{"compound": "Ni-Au-In compound Ni2AuIn", "space_group": "#123", "method": "DFT (PBEsol)", "softest optical mode frequency at q = 0 (negative if unstable) [cm-1]": 102.0}
{"compound": "Au-Cu-In compound AuCuIn4", "space_group": "#123", "system": "-0.5% biaxial strain in the (110) plane", "method": "HSE06 hybrid DFT", "softest optical mode frequency at q = 0 (negative if unstable) [cm-1]": 65.26}